PBEsol on r²SCAN geometries run on cubic silicon carbide (SiC) (F-43m), (110) APB, after shear displacement parallel to the boundary plane, starting from the ideal structure (remark: not checked against measurements) finished: fault energy = 2008 mJ/m²